DFT results

vanadium(III) oxyfluoride (100) surface in Pnma, 10.5 Å thick by PBEsol -> work function φ 4.29 eV
In<sub>5</sub>Cu in I4/mcm by HSE06 -> DOS near E<sub>F</sub> (about ±0.4 eV) 0.333 states/eV per atom
NiRhScY in F-43m, neutral antisite Sc on the Rh sublattice, supercell of 32 atoms by r2SCAN+SOC -> DOS near E<sub>F</sub> (about ±0.4 eV) 0.657 states/eV per atom
orthorhombic LiRb₂Sb in No. 63 by rMGGAC -> calculated band gap E<sub>g</sub> 1.74 eV
GaRu<sub>3</sub>Ti<sub>2</sub> (101) surface in P4/mmm, 11.5 Å thick by HSE06 -> DOS near E<sub>F</sub> (about ±0.2 eV) 0.324 states/eV per atom
Al<sub>4</sub>InP<sub>2</sub>Sb<sub>3</sub> in Cm by optB88-vdW (remark: doubtful: it includes the strain energy of another functional's geometry) -> ΔE<sub>f</sub> -0.36 eV per atom
Zn<sub>2</sub>SrCs<sub>2</sub>S<sub>4</sub> in C2/m by HSE06 -> calculated lowest direct bandgap 3.550 eV
CdPb<sub>2</sub>SeTe<sub>2</sub> (010) surface in Imm2, 6.2 Å thick by MS-PBEl (remark: doubtful: it includes the strain energy of another functional's geometry) -> surface energy γ 0.05 J/m2